First-principles data

Calculations on Zn4S3Te (R3m) with LDA yield a volume of 21 Å³ per atom. Calculations on HfAg2BaSe3S (P1, #1) with AM05 yield a volume of 27 Å³ per atom.